DFT results

amorphous Ga-Zn oxide (Ga:Zn = 5:1), Ga atom (neighbours O at 1.82, 1.87, 1.94 and 1.97 Å; nearest metal Ga at 2.84 Å; 1.64 Å from the defect) at an O vacancy with one H 2.3 Å away (charge 0; as H on metal; the missing O was bonded to 3 Ga; the metals nearest to the vacant site are Ga at 1.6 Å, Ga at 1.7 Å, Ga at 1.9 Å, Zn at 3.2 Å and Ga at 3.3 Å); DFT (r2SCAN) (remark: not checked against measurements; a learned potential made the glass; this method's Ga and In couplings were 30 to 70% too small in two measured radicals; the isotropic part lacks core polarization; this form is never the stable one in HSE06); isotropic average Tr(A)/3 of the ⁶⁹Ga hyperfine tensor 684 MHz; ⁶⁹Ga hyperfine tensor eigenvalue closest to zero 654 MHz; principal value of A(⁶⁹Ga) with the second-largest magnitude 657 MHz; largest-magnitude principal component of the gallium-69 hyperfine interaction 742 MHz